DFT results

1. Si3GeC2 [Cc], (010) surface, 15.2 Å film: MS2 WF 5.0 eV
2. trigonal CrMnSe$_2$ [No. 164], (10$\bar{1}$0)-oriented surface, t$_{film}$ = 6.6 Å: DFT-PBE (remark: not the ground state) mean nearest-neighbour (NN) spacing 2.595 Å, geometric slab thickness excluding atomic radii 5.460 Å, shortest interatomic distance d$_{min}$ 2.574 Å